When the etch step (*Ge)(*GeH)2GeH + H2(g) → (*GeH)2GeH2 + *GeH (H2 breaking the Ge-Ge back bond) on H/Ge(110) at a coverage of one H on every top-layer Ge atom (simulation box with 1.36 nm² in-plane area) is calculated with transition-state theory on r2SCAN+rVV10 (remark: this method missed its lab check on barriers), the log10(r/s⁻¹) for barrier crossing per vacant site from the gas at 1 Torr and 25 °C is -38.6, the log10(r/s⁻¹) for barrier crossing per vacant site from the gas at 1 Torr and 250 °C is -19.9 and the log10(r/s⁻¹) for barrier crossing per vacant site from the gas at 1 Torr and 600 °C is -9.9.
We ran HISS on Mg on Hf's site next to a vacancy of O in HfZrO4 (Pc) (on the O site with 2 Hf + 1 Zr neighbours at a mean 2.11 Å, net spin 0 μB at charge 0 and 1 μB at charge -1) and found that its mass-weighted displacement ΔQ between charge states 0 and -1 is 2.95 amu^½ Å and its ΔR_max between charge states 0 and -1 is 0.24 Å.